DFT (PBEsol) run on ZnAl3AsSe4 (space group P1) finished: E_form = -0.7 eV/atom
DFT (PBEsol) run on double perovskite strontium aluminum niobate, +3% biaxial strain in the (001) plane finished: mean atomic volume = 12 A^3/atom
mBEEF run on triclinic GaMnCuS3 (space group #1), spins up-up-down-down finished: largest local magnetic moment (spin contribution) = 4.354 μB, ΔE vs. the calculation with initially parallel spins = -4.554 meV per Mn atom
CHGNet 0.3.0 (machine-learned potential) run on A15 V3Au (space group Pm-3n), +1% uniaxial strain along [001], other dimensions held finished: strain energy = 1.565 meV atom⁻¹, tension-positive uniaxial stress = 3.733 GPa